diamond (carbon), substitutional H by HSE -> d$_{min}$(H–C), q = +1 1.06 angstrom, H off-site displacement, q = +1 0.63 angstrom, d$_{min}$(H–C), q = 0 1.07 angstrom, H off-site displacement, q = 0 0.59 angstrom, d$_{min}$(H–C), q = -1 1.08 angstrom, H off-site displacement, q = -1 0.59 angstrom